First-principles data

formula, case, functional, remark, ΔH_298 with respect to the isolated reactants [kJ/mol]
the reactant complex of the gas-phase protolysis W(NH2)2F4 + NH3 → W(NH2)3F3 + HF, singlet, r²SCAN-D4//ωB97X-D3(BJ), not checked against measurements, -57.4
reactant complex of the gas-phase abstraction Ir(EtCp)(CO)2 + OH → Ir(cyclo[C(CH2CH2)CHCHCHCH])(CO)2 + H2O, S = 1/2, PBE0-D3(BJ)//ωB97X-D3(BJ), not checked against measurements, -60.7
product-complex minimum on the gas-phase potential energy surface for the protolysis Pt(NH2)2F4 + NH3 → Pt(NH2)3F3 + HF, 2S+1 = 1, PW6B95-D3(BJ)//ωB97X-D3(BJ), "not checked against measurements; spin-contaminated; a species has a lower, rearranged form", -88.5
product-complex minimum on the gas-phase potential energy surface for the protolysis MoH2Cl2 + H2 → MoH3Cl + HCl, total spin 1, r²SCAN-D4//ωB97X-D3(BJ), not checked against measurements, 106.0
the product complex of the gas-phase protolysis Ir(acac)(CO)2 + HBr → IrBr(CO)2 + Hacac, "singlet; Hacac: acetylacetone (enol), acac: acetylacetonate", r²SCAN-D4//ωB97X-D3(BJ), not checked against measurements, -56.2
reactant complex of the gas-phase protolysis MoO2(acac)2 + HN(CH3)2 → MoO2(N(CH3)2)(acac) + Hacac, "singlet; Hacac: acetylacetone (enol), acac: acetylacetonate", r²SCAN-D4//ωB97X-D3(BJ), not checked against measurements, -26.8
intermediate species in the vapor-phase ligand exchange of Co(CH2CHCH2)(CO)3 with Al(CH3)3 producing Co(CH3)(CO)3 and Al(CH2CHCH2)(CH3)2, "singlet state, after bond formation but before bond cleavage", PBE0-D3(BJ)//ωB97X-D3(BJ), not checked against measurements, 46.2
intermediate of the gas-phase ligand exchange Rh(Me-amd)(CO)2 + SiH3N(CH3)2 → Rh(N(CH3)2)(CO)2 + SiH3N(C(CH3)(NCH3))(CH3), "singlet, with both the old and the new bonds; Me-amd: N,N'-dimethylacetamidinate", PBE0-D3(BJ)//ωB97X-D3(BJ), not checked against measurements, -11.3
product complex of the gas-phase protolysis Pt(MeCp)(CH3)3 + CH3CH2OH → Pt(CH3CH2O)(CH3)3 + MeCpH, singlet; MeCpH: 1-methylcyclopentadiene, ωB97M-V//ωB97X-D3(BJ), not checked against measurements, 68.7
an intermediate of the gas-phase oxidative addition TaHCp2 + GeH4 → TaH2(GeH3)Cp2, "triplet, with both the old and the new bonds", r²SCAN-D4//ωB97X-D3(BJ), not checked against measurements; strong spin-orbit coupling is left out, 70.9
product complex of the gas-phase ligand exchange PtH(MeCp)(CH3)2 + AlH3 → PtH2(MeCp)(CH3) + AlH2(CH3), 2S+1 = 1, PBE0-D3(BJ)//ωB97X-D3(BJ), not checked against measurements, -124.0
product complex of the gas-phase silylation Ru(CH2CHCH2)2(cod) + SiH4 → Ru(CH2CHCH2)(SiH3)(cod) + CH3CHCH2, "singlet; cod: 1,5-cyclooctadiene", PW6B95-D3(BJ)//ωB97X-D3(BJ), not checked against measurements, -35.1
"post-reactive complex for Mo(CH3)Cl4 + Al(CH3)3 → Mo(CH3)2Cl3 + Al(CH3)2Cl (ligand exchange, gas phase)", S = 1/2, r²SCAN-D4//ωB97X-D3(BJ), not checked against measurements, -142.4
the product complex of the gas-phase abstraction MoCl4 + SiCl3 → MoCl3 + SiCl4, quartet, PBE0-D3(BJ)//ωB97X-D3(BJ), not checked against measurements, -125.4
the product complex of the gas-phase ligand exchange Ni(acac)2 + Al(CH3)3 → Ni(acac)(CH3) + Al(acac)(CH3)2, triplet; acac: acetylacetonate, r²SCAN-D4//ωB97X-D3(BJ), not checked against measurements; a ground state's spin is unsure, -128.6
reactant complex of the gas-phase silylation Ti(N(CH3)2)4 + SiH2Cl2 → Ti(N(CH3)2)3(SiHCl2) + HN(CH3)2, 2S+1 = 1, ωB97M-V//ωB97X-D3(BJ), not checked against measurements, -26.7